Relaxed structures from a DFT study of the gas-phase protolysis Nb((CH3)3CN)(N(CH3)2)3 + H2O2 → Nb((CH3)3CN)(N(CH3)2)2(OOH) + HN(CH3)2

They can include metastable forms and fragments. Learned potentials proposed many of the starting structures.

A free molecule (8 C, 22 H, 3 N, 1 Nb and 2 O atoms, singlet), relaxed in ωB97X-D3(BJ):
36
pbc="F F F"
Nb 0.827 -0.585 -0.083
C -2.441 1.667 -0.636
H -3.216 2.234 -1.175
H -2.93 0.86 -0.068
H -1.951 2.341 0.083
C -1.409 1.086 -1.614
C -0.708 2.216 -2.382
H 0.05 1.801 -3.063
H -0.203 2.9 -1.682
H -1.434 2.796 -2.974
C -2.089 0.121 -2.597
H -2.582 -0.699 -2.053
H -1.342 -0.318 -3.277
H -2.848 0.646 -3.199
N -0.418 0.359 -0.857
C 1.565 2.127 1.237
H 1.38 2.337 2.309
H 0.678 2.433 0.668
H 2.419 2.756 0.92
N 1.839 0.72 1.017
C 3.001 0.269 1.767
H 3.23 -0.786 1.55
H 3.901 0.855 1.5
H 2.845 0.368 2.859
C -1.597 -2.152 1.075
H -2.107 -1.592 0.281
H -1.842 -3.225 0.953
H -2.012 -1.828 2.05
N -0.166 -1.93 1.005
C 0.546 -2.654 2.045
H 1.629 -2.457 1.998
H 0.402 -3.749 1.952
H 0.203 -2.358 3.055
O 1.877 -1.429 -1.565
O 2.605 -2.107 -0.501
H 2.299 -3.022 -0.599

The products' complex (10 C, 29 H, 4 N, 1 Nb and 2 O atoms, singlet), relaxed in ωB97X-D3(BJ):
46
pbc="F F F"
Nb -0.809 0.065 0.062
C 1.359 -0.142 -3.15
H 1.078 -1.195 -2.996
H 1.728 -0.024 -4.182
H 2.182 0.1 -2.458
C 0.153 0.771 -2.888
C 0.549 2.244 -3.065
H 1.359 2.512 -2.369
H -0.31 2.9 -2.857
H 0.895 2.437 -4.094
C -0.997 0.413 -3.841
H -0.696 0.553 -4.892
H -1.872 1.051 -3.641
H -1.298 -0.636 -3.697
N -0.296 0.572 -1.531
C -3.245 0.803 1.601
H -4.278 0.483 1.362
H -3.312 1.699 2.248
H -2.784 -0.008 2.185
N -2.485 1.073 0.391
C -3.108 2.091 -0.431
H -4.124 1.785 -0.749
H -3.209 3.047 0.12
H -2.504 2.274 -1.329
C 1.825 -3.32 0.926
H 2.928 -3.416 0.957
H 1.518 -2.959 -0.065
H 1.387 -4.319 1.073
N 1.313 -2.41 1.951
C 1.732 -2.774 3.302
H 1.342 -2.041 4.024
H 2.832 -2.826 3.411
H 1.317 -3.761 3.561
C 1.879 1.43 0.864
H 2.782 1.082 1.407
H 1.764 2.509 1.086
H 2.062 1.32 -0.212
N 0.706 0.669 1.254
C 0.445 0.782 2.679
H 0.256 1.83 2.984
H -0.436 0.188 2.97
H 1.301 0.418 3.283
O -1.013 -1.903 -0.068
H 1.599 -1.458 1.733
O -1.208 -1.783 1.371
H -0.306 -2.125 1.709

The reactants' complex (10 C, 29 H, 4 N, 1 Nb and 2 O atoms, singlet), relaxed in ωB97X-D3(BJ):
46
pbc="F F F"
Nb 0.057 -0.171 0.543
C 1.229 -0.524 -3.224
H 1.473 -0.25 -4.263
H 0.399 -1.246 -3.239
H 2.106 -1.017 -2.778
C 0.842 0.718 -2.409
C 2.01 1.713 -2.367
H 2.9 1.245 -1.918
H 1.744 2.594 -1.762
H 2.271 2.053 -3.383
C -0.407 1.383 -3.007
H -1.26 0.688 -2.989
H -0.223 1.695 -4.048
H -0.686 2.272 -2.421
N 0.535 0.306 -1.059
C -1.188 -2.714 1.49
H -2.211 -3.093 1.678
H -0.851 -2.225 2.42
H -0.529 -3.587 1.322
N -1.158 -1.785 0.368
C -1.559 -2.421 -0.881
H -1.609 -1.671 -1.681
H -0.849 -3.215 -1.181
H -2.56 -2.883 -0.788
C 3.081 -0.787 0.995
H 3.09 -0.673 -0.097
H 3.757 -0.025 1.431
H 3.498 -1.782 1.244
N 1.729 -0.644 1.498
C 1.652 -0.778 2.942
H 0.623 -0.606 3.304
H 1.956 -1.787 3.28
H 2.297 -0.039 3.454
C -1.533 1.193 2.638
H -0.988 1.648 3.488
H -1.634 0.112 2.839
H -2.562 1.597 2.628
N -0.853 1.423 1.371
C -0.699 2.834 1.065
H -1.678 3.352 1.032
H -0.08 3.35 1.824
H -0.211 2.955 0.088
O -3.584 -0.207 0.499
H -2.854 -0.866 0.535
O -3.073 0.683 -0.497
H -2.409 1.182 0.02
